When zirconium trisulfide (P2_1/m) is calculated with the RPA on a reaction (on r2SCAN's orbitals), the RPA average voltage vs. Li down to 0.05 V is 1.39 V. We ran the RPA on a reaction (on r2SCAN's orbitals, with some energies from r2SCAN+rVV10) on Ta5O7 (P4/mmm) (reaction: anode_Li) (remark: from its rivals) and found that its RPA average voltage vs. Li down to 0.05 V is 0.96 V.